r²SCAN gives a Ga atom (bonded to 4 O at 1.81 to 1.86 Å) (the lower in coupling of 2 such) in amorphous oxide of Ga and Zn in the atomic ratio 5:1 (defect-free, quenched sample 6) (remark: such values missed their lab check; a learned potential made the glass) a ⁷¹Ga quadrupole coupling C_Q (eQV_zz/h) of -14.0 MHz and a η (EFG) of 0.40.
HSE06 on r2SCAN geometries predicts that a Ga atom (bonded to 6 O; to 4 O without the defect; 2.66 Å from the defect) at interstitial H (charge -1; as a hydroxyl; nearest metals Ga at 2.5 Å, Ga at 2.7 Å, Ga at 3.1 Å, Ga at 3.3 Å and Ga at 3.3 Å) in amorphous oxide of Ga and Zn in the atomic ratio 2:1 (remark: such values missed their lab check; a learned potential made the glass; metals trap two of the electrons; includes a lasting rearrangement of the glass) has a ⁷¹Ga quadrupole coupling C_Q (eQV_zz/h) of -21.9 MHz.
r²SCAN predicts that a Ga atom (bonded to 5 O; to 4 O without the defect; 3.31 Å from the defect) at interstitial H (charge -1; as H on metal; nearest metals Ga at 1.5 Å, Ga at 2.2 Å, Ga at 2.6 Å, Ga at 3.2 Å and Ga at 3.3 Å) in amorphous oxide of In and Ga in the atomic ratio 1:5 (remark: such values missed their lab check; a learned potential made the glass; usually not the lowest form at this charge) has a ⁷¹Ga quadrupole coupling C_Q (eQV_zz/h) of -18.0 MHz and a η (EFG) of 0.45.
HSE06 on r2SCAN geometries predicts that a Ga atom (bonded to 4 O; 3.95 Å from the defect) at an O vacancy (charge +2; the missing O was bonded to 1 Ga and 2 Zn; nearest metals Ga at 2.2 Å, Zn at 2.4 Å, Zn at 2.6 Å, Ga at 3.2 Å and Ga at 3.5 Å) in amorphous indium gallium zinc oxide with an atomic ratio of In:Ga:Zn = 1:4:1 (remark: such values missed their lab check; a learned potential made the glass; includes a lasting rearrangement of the glass) has a ⁷¹Ga quadrupole coupling C_Q (eQV_zz/h) of 19.5 MHz.
r²SCAN predicts that a Ga atom (bonded to 5 O; 3.73 Å from the defect) at interstitial H (charge +1; as a hydroxyl; nearest metals Ga at 2.3 Å, Ga at 2.6 Å, Ga at 2.7 Å, Ga at 2.7 Å and Ga at 2.9 Å) in amorphous form of Ga2O3 (remark: such values missed their lab check; a learned potential made the glass) has a ⁷¹Ga quadrupole coupling C_Q (eQV_zz/h) of -11.5 MHz and a η (EFG) of 0.57.
LAK on r2SCAN geometries gives a Ga atom (bonded to 4 O; to 5 O without the defect; 3.78 Å from the defect) at interstitial H (charge -1; as a hydroxyl; nearest metals Ga at 2.3 Å, Zn at 2.5 Å, In at 2.6 Å, Ga at 3.1 Å and In at 3.1 Å) in amorphous indium gallium zinc oxide with an atomic ratio of In:Ga:Zn = 2:3:1 (remark: such values missed their lab check; a learned potential made the glass; metals trap two of the electrons, and in HSE06 such forms are almost never as stable as charge +1; includes a lasting rearrangement of the glass) a ⁷¹Ga quadrupole coupling C_Q (eQV_zz/h) of 19.7 MHz.
HSE06 on r2SCAN geometries predicts that a Ga atom (bonded to 4 O; 3.76 Å from the defect) at an O vacancy with one H 3.0 Å away (charge +1; as H on metal; the missing O was bonded to 2 In and 2 Ga; the metals nearest to the vacant site are In at 2.2 Å, Ga at 2.4 Å, Ga at 2.4 Å, In at 2.8 Å and Ga at 3.4 Å) in amorphous oxide of In and Ga in the atomic ratio 1:1 (remark: such values missed their lab check; a learned potential made the glass; the sign means little, as η is near 1) has a ⁷¹Ga quadrupole coupling C_Q (eQV_zz/h) of 27.5 MHz.
HSE06 on r2SCAN geometries predicts that a Ga atom (bonded to 4 O; 3.99 Å from the defect) at interstitial H (charge -1; as H on metal; nearest metals Ga at 1.5 Å, Zn at 2.1 Å, Ga at 2.7 Å, Zn at 2.9 Å and Ga at 3.1 Å) in amorphous oxide of Ga and Zn in the atomic ratio 1:1 (remark: such values missed their lab check; a learned potential made the glass; usually not the lowest form at this charge; includes a lasting rearrangement of the glass) has a ⁷¹Ga quadrupole coupling C_Q (eQV_zz/h) of 11.4 MHz.